Simulation summary

[r2SCAN + SOC] C4H6ClCuN10 (space group P2/c, #13), positive charge carriers (holes) (remark: The undoped crystal's own electrons and holes change the coefficient by 10 μV/K or more up to 10¹⁸ per cm³ at 300 K, up to 10²⁰ at 600 K and up to 10²⁰ at 900 K, and the second set's often at heavier doping and lower temperature too. Those values hang on the gap, and on giving electrons and holes the same relaxation time. r2SCAN usually makes a gap too narrow. HSE06 gives these bands a gap of 1.34 eV; The holes are so heavy that they may hop rather than move in bands, which the calculation assumes): S at carrier concentration 1e+18 cm⁻³ and T = 600 K = 230 uV/K, S at carrier concentration 1e+19 cm⁻³ and T = 600 K = 287 uV/K, S at carrier concentration 1e+20 cm⁻³ and T = 600 K = 340 uV/K, S at carrier concentration 1e+21 cm⁻³ and T = 600 K = 147 uV/K